Computed values

Compound & Space group & System & Functional & Result \\
\hline
211 MAX phase V$_{2}$AlC & - & (11$\bar{2}$0) biaxial strain, ε = -1.5% & DFT (r2SCAN) & electronic density of states near the Fermi level (within about 0.2 eV) 0.529 states/eV per atom; E$_{strain}$ 6.932 meV atom⁻¹; half-trace of the in-plane stress tensor (compression negative) -6.331 GPa \\
intermetallic Ni$_{2}$AuSn$_{2}$ & P3m1, trigonal & - & DFT (PBEsol) & electronic density of states near the Fermi level (within about 0.2 eV) 0.407 states/eV per atom; Voigt–Reuss–Hill shear modulus 43.70 GPa; Young's modulus (Voigt–Reuss–Hill average) 118.3 GPa; c$_{11}$ 193.9 GPa; c$_{12}$ 118.3 GPa; c$_{13}$ 87.23 GPa \\
lead silicide Pb$_{2}$Si$_{3}$ & C2/m, monoclinic & - & hybrid DFT (HSE06) & electronic density of states near the Fermi level (within about 0.2 eV) 0.037 states/eV per atom \\
BaFe$_{2}$PAs & I4mm, tetragonal & ε_[100] = +0.75%, uniaxial & r2SCAN+rVV10 & electronic density of states near the Fermi level (within about 0.2 eV) 0.548 states/eV per atom; E$_{strain}$ 0.457 meV atom⁻¹; σ$_{uniaxial}$ (tensile > 0) 1.081 GPa \\
intermetallic NiMn & R$\bar{3}$m, rhombohedral & - & SCAN+rVV10 & electronic density of states near the Fermi level (within about 0.2 eV) 1.053 states/eV per atom; mean carrier speed at the Fermi energy 2.514 10⁵ m/s; spin polarization P close to the Fermi level 0.78 %; largest atomic spin magnetic moment 3.202 μB \\
intermetallic Nb$_{2}$TaMo$_{2}$ & I4/mmm, tetragonal & - & DFT (r2SCAN) & electronic density of states near the Fermi level (within about 0.2 eV) 0.770 states/eV per atom; Drude plasma energy ħω_p averaged over directions 7.560 eV; basal-plane Drude plasma energy ħω_p 7.889 eV; ω$_{p}$ ∥ c 6.853 eV; product of resistivity and electron mean free path, averaged over directions 6.335 10⁻¹⁶ Ω m²; in-plane ρλ product 5.893 10⁻¹⁶ Ω m² \\
tin titanium selenide SnTi$_{2}$Se$_{6}$ & C2/m, monoclinic & - & DFT (LDA) & electronic density of states near the Fermi level (within about 0.2 eV) 0.379 states/eV per atom \\
β-MoGe$_{2}$ & I4/mmm, tetragonal & ε_[100] = -1.2%, uniaxial & DFT (PBEsol) & electronic density of states near the Fermi level (within about 0.2 eV) 0.246 states/eV per atom; mean carrier speed at the Fermi energy 4.024 10⁵ m/s; E$_{strain}$ 1.940 meV atom⁻¹; σ$_{uniaxial}$ (tensile > 0) -3.442 GPa \\
intermetallic Sc$_{2}$PtPd & P4/mmm, tetragonal & - & DFT (PBEsol) & electronic density of states near the Fermi level (within about 0.2 eV) 0.627 states/eV per atom; mean carrier speed at the Fermi energy 6.133 10⁵ m/s; Voigt–Reuss–Hill shear modulus 36.94 GPa; Young's modulus (Voigt–Reuss–Hill average) 101.7 GPa; c$_{11}$ 172.1 GPa; c$_{12}$ 117.6 GPa \\
intermetallic Ta$_{3}$In & Cmmm, orthorhombic & - & HSEsol+SOC & electronic density of states near the Fermi level (within about 0.2 eV) 0.678 states/eV per atom; mean carrier speed at the Fermi energy 4.617 10⁵ m/s \\
AlBNP & Pmm2, orthorhombic & (010) biaxial strain, ε = -3% & DFT (LDA) & electronic density of states near the Fermi level (within about 0.2 eV) 0.167 states/eV per atom; mean carrier speed at the Fermi energy 8.523 10⁵ m/s; half-trace of the in-plane stress tensor (compression negative) -5.426 GPa \\
CdGe$_{2}$SiP$_{4}$ & Fmm2, orthorhombic & - & PBEsol+D3 & electronic density of states near the Fermi level (within about 0.2 eV) 0.102 states/eV per atom \\